Simulation summary

* Ba₂In₂O₅(100)/InP(110) interface, lattice match 2: r²SCAN+rVV10 with HSE06 band edges barrier height for holes going from the film to the substrate -1.34 eV, barrier height for electrons going from the substrate to the film -0.539 eV
* MnO₂(110)/CuInS₂(101) interface: r²SCAN+rVV10 with HSE06 band edges barrier height for holes going from the film to the substrate -0.870 eV, barrier height for electrons going from the substrate to the film -0.284 eV
* LaSeF(101̄0)/PrN(100) interface: r²SCAN+rVV10 with HSE06 band edges (remark: 4f levels left out) barrier height for holes going from the film to the substrate -1.75 eV, barrier height for electrons going from the substrate to the film 0.284 eV
* Cs₂HgO₂(001)/BaAu₂O₄(112) interface: r²SCAN+rVV10 with HSE06 band edges barrier height for holes going from the film to the substrate 0.0762 eV, barrier height for electrons going from the substrate to the film 0.479 eV
* Immm Sr2PdO3(101) on I41/amd ScPO4(100): r²SCAN+rVV10 with HSE06 band edges barrier height for holes going from the film to the substrate 3.40 eV, barrier height for electrons going from the substrate to the film -1.28 eV
* F-43m TbNiSb(100) on Pm-3m SrTiO3(100), fit 2: r²SCAN+rVV10 with HSE06 band edges (remark: 4f levels left out) barrier height for holes going from the film to the substrate 3.23 eV, barrier height for electrons going from the substrate to the film 0.343 eV
* F-43m InP(110) on F-43m InSb(110): r²SCAN+rVV10 with HSE06 band edges barrier height for holes going from the film to the substrate -0.599 eV, barrier height for electrons going from the substrate to the film 0.694 eV
* SrZrN₂(101̄4)/hexagonal CdSe(101̄0) interface: r²SCAN+rVV10 with HSE06 band edges barrier height for holes going from the film to the substrate 0.838 eV, barrier height for electrons going from the substrate to the film 0.528 eV
* Fm-3m CaSe(100) on Fm-3m Na2O(110): r²SCAN+rVV10 with HSE06 band edges barrier height for holes going from the film to the substrate 1.16 eV, barrier height for electrons going from the substrate to the film 0.419 eV
* P4/nmm CaHCl(001) on P4/nmm CaHBr(001): r²SCAN+rVV10 with HSE06 band edges barrier height for holes going from the film to the substrate 0.573 eV, barrier height for electrons going from the substrate to the film 0.341 eV
* InSb(110)/Y₂Ge₂O₇(101) interface, lattice match 2: r²SCAN+rVV10 with HSE06 band edges barrier height for holes going from the film to the substrate 3.90 eV, barrier height for electrons going from the substrate to the film -1.84 eV
* CaHBr(001)/ZnO(112̄0) interface: r²SCAN+rVV10 with HSE06 band edges barrier height for holes going from the film to the substrate -0.490 eV, barrier height for electrons going from the substrate to the film 2.14 eV